Computed values

formula & functional & shortest bond from adsorbate C to surface Mo [Å] & longest C-C bond length within the adsorbate [Å] \\
\hline
Cp adsorbed on Mo(111) & rev-vdW-DF2 & 2.37 & 1.43 \\